Formula & Symmetry & Theory & Distance to the next valence band of its spin [eV] \\
\hline
Mo2NCl8 & P2/c & r²SCAN+U+rVV10 & 0.00 \\
Tl2PbPu3O12 & C2 & r2SCAN & 0.18 \\
orthorhombic BaCrF$_{5}$ & P2$_{1}$2$_{1}$2$_{1}$ & r²SCAN+U & 0.00 \\
BaNi2V2O8 & R-3 & r²SCAN+U & 0.22 \\